First-principles data

When cubic AuPt (Pm-3m) is calculated with PBE (remark: doubtful), the ΔE relative to the CuPt-type structure is 87.29 meV/atom.